{"compound": "wurtzite-structured Al0.67Sc0.33N(0001) thin film with hafnium (0001) top and bottom electrodes shorted together", "system": "8 cation planes thick, ordered alloy with zigzag chains of the rarer cation, hcp Hf strained to fit the film, single domain, at the interface that the polarization points toward", "method": "r2SCAN+rVV10", "remark": "not checked against measurements; an interface reacted; the film reconstructed here", "density of atomic contacts across the interface between film-side Sc and electrode-side Hf [per nm²]": 10.9, "minimum d(Sc–Hf) across the interface (film Sc, electrode Hf) [Å]": 3.08, "⟨d⟩ of Sc(film)–Hf(electrode) contacts [Å]": 3.11}
{"compound": "β-Si3N4(0001) with 6.0 OH and 6.0 NH per nm²", "system": "reaction O-H* + Hf(OiPr)4 → O-Hf(OiPr)3* + iPrOH (Hf(OiPr)4 = tetraisopropoxohafnium), 1.50 nm² cell, gas at 10 Pa", "method": "transition-state theory on optB88-vdW//r2SCAN+rVV10", "remark": "r2SCAN+rVV10 missed its lab check on sticking probabilities; the slab has a lower form", "log10 of the net rate per site in s⁻¹ at 150 °C, for this reaction in the absence of competing ones": 4.1, "log10 of the net rate per site in s⁻¹ at 250 °C, for this reaction in the absence of competing ones": 4.1, "log10 of the net rate per site in s⁻¹ at 350 °C, for this reaction in the absence of competing ones": 4.0, "log10 of the net rate per site in s⁻¹ at 450 °C, for this reaction in the absence of competing ones": 4.0}
{"compound": "V_O+2H complex in a-InZnO (In:Zn = 1:5)", "method": "HISS", "remark": "a learned potential made the glass; not checked against measurements; in r2SCAN it would probably ionise first at some sites; a larger cell would probably lower r2SCAN's barrier at most sites", "scatter across sites (one standard deviation) of the lowest single-hop barrier to association of two cation-bound H atoms into H2 in charge state 0 [eV]": 0.28}
{"compound": "gas-phase reaction MoO2Br2 + H2 → MoO2HBr + HBr", "method": "PBE0-D3(BJ)", "remark": "not checked against measurements", "single-step enthalpy barrier at 298 K from separated reactants [kJ mol⁻¹]": 139.3, "Eyring activation entropy of one step at 298 K and 1 bar, with separated reactants as reference [J/(mol K)]": -109}
{"compound": "hexagonal GaN (P63mc) with Si substituting for 6.25% of the N atoms (2.7×10²¹ cm⁻³)", "system": "periodic array of neutral dopants, at the undoped r2SCAN lattice, no spin-orbit coupling", "method": "HSE06 on r2SCAN geometries", "remark": "not checked against measurements", "band velocity relative to the undoped band's (corrected for the array's band folding, valence band, at the level that one hole per dopant would reach)": 0.97, "spectral weight retained by the unfolded valence band at the level one hole per dopant would reach [%]": 56, "share of the band on Si (valence band, at the level that one hole per dopant would reach) [%]": 0.1, "share of the band on the replaced atom before doping (valence band, at the level that one hole per dopant would reach) [%]": 4.8}
{"compound": "gaseous TiFCl", "system": "name: chlorofluorotitanium", "method": "ωB97M-V//ωB97X-D3(BJ)", "remark": "a ground state's spin is unsure", "Ti 4s character of the excess-electron orbital in the relaxed anion [%]": 61, "Ti 3d character of the excess-electron orbital in the relaxed anion [%]": 36, "RMS radius of the excess-electron orbital in the relaxed anion [Å]": 2.1}
{"compound": "zinc-blende ZnSe", "space_group": "F-43m", "system": "Si on Se's site", "method": "HSE06", "remark": "the host's gap may be too narrow", "(-/2-) level relative to the valence band maximum [eV]": 1.92, "(-/2-) level's depth below the conduction band minimum [eV]": 0.50}
{"compound": "outward diffusion of O at the Si-terminated CoSi2(111) surface", "system": "2.0 O atoms/nm², from its most stable site up to 2.58 Å deep to that on the surface", "method": "RPBE on rescaled rev-vdW-DF2 geometries", "remark": "not checked against measurements; the thin clean slab is slightly more stable with its upper planes slid", "overall electronic energy barrier (w/o ZPVE) [eV]": 0.65}
{"compound": "amorphous In-Ga-Zn oxide (In:Ga:Zn = 1:3:6)", "system": "In atom (neighbours O at 2.06, 2.07, 2.13, 2.28 and 2.62 Å; nearest metal Zn at 3.10 Å; 2.89 Å from the defect) at interstitial H (charge +1; as a hydroxyl; nearest metals Zn at 2.4 Å, Zn at 2.5 Å, Zn at 2.7 Å, Ga at 2.9 Å and In at 2.9 Å)", "method": "LAK on r2SCAN geometries", "remark": "such values missed their lab check, which had only other elements; a learned potential made the glass; the sign means little, as η is near 1", "nuclear quadrupole interaction constant C_Q(¹¹⁵In) [MHz]": -355, "quadrupolar asymmetry parameter η_Q": 0.90}
{"compound": "gas-phase reaction Ru(PhEt)(dmbd) → Ru(dmbd) + PhEt", "system": "PhEt: ethylbenzene, dmbd: 2,3-dimethylbutadiene", "method": "CCSD(T)//PBE0-D3(BJ)", "remark": "not checked against measurements", "bond-breaking enthalpy at 298 K [kJ mol⁻¹]": 339.3}
{"compound": "gas-phase dissociative ionization e⁻ + InCl2(SMe) → InCl2 + SMe⁺ + 2 e⁻", "method": "PBE0-D3(BJ)//ωB97X-D3(BJ)", "remark": "not checked against measurements", "E_th (thermochemical, 0 K) [eV]": 11.82}
{"compound": "hexagonal niobium disilicide (NbSi2)", "space_group": "P6422", "system": "(10-12)-oriented surface, outer planes as cut: NbSi/Nb/NbSi/Si at depths of 0.0/0.5/0.9/1.3 Å", "method": "r2SCAN+rVV10//rev-vdW-DF2", "remark": "not checked against measurements", "specific surface energy (at mid-range chemical potentials) [J/m²]": 3.12}